We ran PBE0-D3(BJ) on r2SCAN+rVV10 geometries on the reaction Si-O + CH3OH → Si-OCH3 + H-O of one molecule with one Si-O bond in amorphous SiO<sub>2</sub> network (at one 1.63 Å bond picked for a low transition state, with the attacked Si bonded to 4 O, and the leaving O to 2 Si at an angle of 125° to the bond) (remark: barely checked against measurements; a learned potential made the glass; probably about 0.2 eV too low, to judge by coupled cluster on molecules) and found that its reaction barrier measured from the free molecule and the empty glass is 0.30 eV and its E<sub>a</sub> (from the molecule's lowest state next to the bond) is 0.47 eV.
We ran r2SCAN+rVV10 on the reaction Zr(NMe2)4 → C8H23N4Zr* + H* (by C-H scission; Zr(NMe2)4 = tetrakis(dimethylamido)zirconium) at a full inhibitor layer of (dimethylamino)trimethylsilane (bound by SiMe3(NMe2) → SiC5H14N* + ½ H2; 2.0 per nm²), less one molecule per cell, on bare tungsten(110) (1.48 nm² cell) (remark: not checked against measurements; other bonds change too) and found that its ΔE‡ relative to the separated reactants is -1.83 eV, its activation energy from the adsorbed state is 0.50 eV, its ΔE‡ shift of the TS level by the inhibitor (inhibited − uninhibited, best site on each) is 1.95 eV and its energy change of reaction from isolated reactants to adsorbed products is -3.17 eV.
When the reaction HfCl4 → HfCl3* + Cl* at a full inhibitor layer of diethyl sulfide (bound by Et2S → C2H5S* + C2H5*; 2.5 per nm²) on bare ruthenium(0001) (1.57 nm² cell) is calculated with optB88-vdW//r2SCAN+rVV10 (remark: not checked against measurements; the inhibitors move aside, over an unknown barrier), the ΔE‡ relative to the separated reactants is -0.86 eV, the activation energy from the adsorbed state is 0.71 eV, the ΔE‡ shift of the TS level by the inhibitor (inhibited − uninhibited, best site on each) is 1.38 eV and the energy change of reaction from isolated reactants to adsorbed products is -0.91 eV.
We ran rev-vdW-DF2//r2SCAN+rVV10 on the reaction N-H* + MoO2Cl2 → N-MoO2Cl* + HCl at a full inhibitor layer of dichlorodimethylsilane (bound by SiMe2Cl2 + H* → SiC2H6Cl* + HCl; 2.6 per nm²), less one molecule per cell, on amorphous Si<sub>3</sub>N<sub>4</sub> with surface densities of 4.3 NH<sub>2</sub> and 4.3 NH per nm² (1.16 nm² cell) (remark: not checked against measurements; from a constrained structure, not a true saddle; its edge-sharing tetrahedra may be unusually reactive; one patch of a glass that a learned potential made; the products lie above the transition state; the slab has a lower form) and found that its ΔE‡ relative to the separated reactants is -0.40 eV.
We ran rev-vdW-DF2//r2SCAN+rVV10 on the reaction O-H* + MoO2Cl2 → O-MoO2Cl* + HCl at a full inhibitor layer of (dimethylamino)trimethylsilane (bound by SiMe3(NMe2) + H* → SiC3H9* + C2H7N; 2.5 per nm²), less one molecule per cell, on a-HfO<sub>2</sub> (6.7 OH/nm²) (1.19 nm² cell) (remark: not checked against measurements; one patch of a glass that a learned potential made) and found that its ΔE‡ relative to the separated reactants is -0.54 eV, its activation energy from the adsorbed state is 0.68 eV, its ΔE‡ shift of the TS level by the inhibitor (inhibited − uninhibited, best site on each) is 0.26 eV, its energy change of reaction from isolated reactants to adsorbed products is -0.94 eV and its ΔE, separated reactants → separated products is -0.57 eV.
We ran HSE06-D3(BJ)//r2SCAN+rVV10 on the reaction OH* + benzotriazole → C6H4N3* + H2O on a-Al<sub>2</sub>O<sub>3</sub> (7.2 OH/nm²) (1.11 nm² cell) (remark: r2SCAN+rVV10 missed its lab check on barriers; a higher saddle may lie on the way; one patch of a glass that a learned potential made; other bonds change too; the slab has a lower form) and found that its ΔE‡ relative to the separated reactants is -1.02 eV.